First-principles data

CuNbVO<sub>6</sub> in P1, triclinic by MACE-MPA-0 (machine-learned potential) (remark: doubtful: the cell and its end members may not have kept one structure) → energy of mixing from CuV2O6 and CuNb2O6 in the P-1 structure 27.99 meV/atom